Simulation summary

- Sr2Ru2BP2 (C2/m): r2SCAN elastic constant C$_{44}$ 43.0 GPa, elastic constant C$_{55}$ 42.5 GPa, elastic constant C$_{66}$ 37.9 GPa, elastic constant C$_{15}$ 5.9 GPa, elastic constant C$_{25}$ 15.8 GPa, elastic constant C$_{35}$ -11.7 GPa
- La$_5$Cu$_6$ (Cmmm): r2SCAN elastic constant C$_{11}$ 73.0 GPa, elastic constant C$_{12}$ 52.8 GPa, elastic constant C$_{13}$ 36.4 GPa, elastic constant C$_{22}$ 58.5 GPa, elastic constant C$_{23}$ 40.1 GPa, elastic constant C$_{33}$ 64.7 GPa
- Ba$_7$Ga(BO$_3$)$_6$ (R$\bar{3}$): r2SCAN elastic constant C$_{15}$ 1.1 GPa
- Y$_2$RhIrAl$_4$ (Amm2): r2SCAN elastic constant C$_{44}$ 29.4 GPa, elastic constant C$_{55}$ 54.1 GPa, elastic constant C$_{66}$ 87.3 GPa
- Ta$_5$Ru$_6$Sb (Immm): r2SCAN elastic constant C$_{44}$ 93.8 GPa, elastic constant C$_{55}$ 95.5 GPa, elastic constant C$_{66}$ 112 GPa
- Nb$_3$Rh$_3$Pd$_2$ (Immm): r2SCAN elastic constant C$_{11}$ 339 GPa, elastic constant C$_{12}$ 208 GPa, elastic constant C$_{13}$ 180 GPa, elastic constant C$_{22}$ 283 GPa, elastic constant C$_{23}$ 191 GPa, elastic constant C$_{33}$ 297 GPa
- LaNiIrAs$_2$ (P4/nmm): r2SCAN elastic constant C$_{11}$ 222 GPa, elastic constant C$_{12}$ 99.6 GPa, elastic constant C$_{13}$ 108 GPa, elastic constant C$_{33}$ 231 GPa, elastic constant C$_{44}$ 90.3 GPa, elastic constant C$_{66}$ 82.9 GPa
- mullite-type NdMn$_2$O$_5$: r²SCAN+U elastic constant C$_{11}$ 203 GPa, elastic constant C$_{12}$ 109 GPa, elastic constant C$_{13}$ 117 GPa, elastic constant C$_{22}$ 360 GPa, elastic constant C$_{23}$ 116 GPa, elastic constant C$_{33}$ 330 GPa